Computed values

Calculations on ordered Mg0.75Zn0.25O in Pm-3m with Boltzmann equation in r2SCAN yield a share of the lattice thermal conductivity that is tunnelling between modes at 300 K by the Boltzmann equation in r2SCAN of 3.00 %, a ratio of the best direction's lattice thermal conductivity to the worst's at 300 K by the Boltzmann equation in r2SCAN of 1.00, a lattice thermal conductivity in its worst direction at 300 K by the Boltzmann equation in r2SCAN of 23.15 W/(m K), a mean width of the phonons, as a share of their frequency, at 300 K by the Boltzmann equation in r2SCAN of 1.50 % and a mean lattice thermal conductivity at 300 K by the Boltzmann equation in r2SCAN of 23.15 W/(m K).